interstitial O near the interface of amorphous Al2O3 on β-Ga2O3(-201), 0.7 Å into the β-Ga2O3 from interface 1, bonded to 1 Al + 1 Ga + 1 O at charge +1, bonded to 3 Al at charge -2
functional: r2SCAN
remark: one site in one model; the defect moves or rebonds away from this site; its depth differs with its charge; the same calculation in HSE06 missed its lab check
(0/-2) defect level above EV of β-Ga2O3: 2.14 eV

V_O near the a-SiO2/β-Ga2O3(-201) interface, β-Ga2O3 side of interface 1, 3.7 Å deep, site bound to 3 Ga atoms
functional: r2SCAN
remark: one site in one model; a metastable level in HSE06; a nearby site is lower; a lower state of another sort isn't counted; not converged with the cell's size; the same calculation in HSE06 missed its lab check
(+2/+1) defect level above EV of β-Ga2O3: 2.01 eV